Calculated properties

Q: What does PBEsol+DMFT give for RuAl2 (Fddd)?
A: The highest long-lived on-site d-electron moment in the paramagnetic (PM) phase is 0.000 μ_B and the largest instantaneous d-shell magnetic moment is 1.399 μ_B.

Q: What does DFT-r2SCAN give for O substituting for N in Hf2Zr2CN (Cmmm) (1 in 4)?
A: The ΔE_sub is -1.7 eV.

Q: What does DFT-PBEsol give for a neutral Se vacancy in Ge3SSeTe (Cm) (24-atom cell, from the pure elements)?
A: The E_form is 2.4 eV.

Q: What does PET-OMAD-S (machine-learned potential) give for Pb2CdS3 (Cmcm) (remark: without LO-TO splitting)?
A: The highest Γ-point phonon frequency is 254 cm^-1.

Q: What does DFT-r2SCAN give for the Sr-Zn-Ga compound SrZn3Ga (I4mm)?
A: The unit-cell parameter a is 4.328 Å and the unit cell dimension c is 10.71 Å.

Q: What does DFT-HSE06 give for the (0001) surface of Mg6Ir2Rh (P-3m1) (8.4 Å film)?
A: The calculated electronic band gap is 0.0 eV.

Q: What does mBEEF give for a neutral Ni vacancy in Nb-Ni compound NbNi2 (I4/mmm) (27-atom supercell, Ni-rich conditions) (remark: doubtful: it includes the strain energy of another functional's geometry)?
A: The E_form is 1.8 eV.

Task: estimate the DFT-r2SCAN result for a (11-20) slab of Hf3ZrC2N2 (R3m) (d_slab = 8.1 Å).
Answer: density of electronic states g(E) within roughly 0.2 eV on either side of the Fermi level 0.294 states/eV per atom

Task: estimate the DFT-HSE06 result for a substitutional Mg impurity at the Al site (site 3 of 3) in Ga5Al3N6P2 (Cm) (substituted fraction x = 1/6).
Answer: density of electronic states g(E) within roughly 0.4 eV on either side of the Fermi level 0.048 states/eV per atom

Q: What does DFT-r2SCAN give for a (110) slab of molybdenum gallium oxide MoGaO3 (C2/c) (d_slab = 13.4 Å) (remark: not the ground state)?
A: The surface energy is 1.0 J m-2.

Q: What does DFT-r2SCAN give for TiMoGe4 (F222)?
A: The unit-cell parameter a is 4.898 Å, the unit-cell parameter b is 8.695 Å, the unit cell dimension c is 8.731 Å, the crystal density is 7.759 g/cc, the average nearest-neighbor distance ⟨d_NN⟩ is 2.590 Å and the mean interatomic distance between molybdenum and its 10 nearest neighbouring atoms is 2.770 Å.

Task: estimate the MACE-MPA-0 (machine-learned potential) result for Ni3Ge2 (Pmma).
Answer: G_VRH 68.43 GPa, Young's modulus (Voigt–Reuss–Hill average) 178.0 GPa, Poisson's ratio (Hill) 0.301, longitudinal wave velocity of the polycrystalline aggregate 5.403 km/s, v_t (polycrystal) 2.884 km/s and elastic Debye temperature θ_D 408.2 K

Task: estimate the MACE-MPA-0 (machine-learned potential) result for a neutral Sn self-interstitial in Zr-Nb-Sn compound Zr3Nb2Sn3 (P6_3/mcm) (32-atom cell, μ_i = μ_i(pure element)).
Answer: E_form 0.2 eV

Task: estimate the PET-OMat-S (machine-learned potential) result for a substitutional Fe impurity at the Cu site in Hf-Pd-Cu compound Hf4PdCu (Cmmm) (substituted fraction x = 1/6).
Answer: ΔE_sub 0.2 eV

Q: What does DFT-PBEsol give for a substitutional Ge impurity at the Bi site in bismuth indium oxide BiInO3 (R3c) (substituted fraction x = 1/8)?
A: The M_tot per cell is 1 μ_B and the largest local spin magnetic moment μ_spin is 0.189 μ_B.

Task: estimate the mBEEF result for Ta2CrFe3 (R-3m) (remark: doubtful).
Answer: density of electronic states g(E) within roughly 0.4 eV on either side of the Fermi level 0.954 states/eV per atom, electron spin polarization in an energy window around E_F -13.35 % and largest local spin magnetic moment μ_spin 1.458 μ_B

Q: What does DFT-HSE06 give for the (001) surface of UTcC2 (Pnma) (16.4 Å film)?
A: The calculated electronic band gap is 0.0 eV.

Q: What does DFT-r2SCAN give for neutral N at an interstitial site in yttrium silver germanide Y2AgGe2 (P4/mbm) (calculated in a cell of 30 atoms)?
A: The density of electronic states g(E) within roughly 0.4 eV on either side of the Fermi level is 0.355 states/eV per atom.

Q: What does DFT-PBEsol give for CdHgZn6Te8 (Cm)?
A: The ΔH_f is -0.3 eV atom⁻¹.

Task: estimate the DFT-HSE06 result for a (100) slab of Pd-Au-In compound PdAu3In2 (C2/m) (d_slab = 11.9 Å).
Answer: density of electronic states g(E) within roughly 0.2 eV on either side of the Fermi level 0.247 states/eV per atom

Q: What does SG4 give for the (10-10) surface of Sc3ZnAl3Si2 (P-62m) (17.4 Å film)?
A: The density of electronic states g(E) within roughly 0.2 eV on either side of the Fermi level is 0.480 states/eV per atom.

Task: estimate the OFR2 result for the Ti-Cu compound TiCu8 (I4/mmm).
Answer: density of electronic states g(E) within roughly 0.2 eV on either side of the Fermi level 0.697 states/eV per atom

Q: What does DFT-PBEsol give for a (110) slab of Ca-Mg-La compound CaMgLa2 (P4/mmm) (d_slab = 8.5 Å)?
A: The surface energy is 0.8 J m-2.

Q: What does r2SCAN+SOC give for a substitutional vanadium impurity at the Ir site in L12 TiIr3 (substituted fraction x = 1/24)?
A: The density of electronic states g(E) within roughly 0.4 eV on either side of the Fermi level is 0.696 states/eV per atom.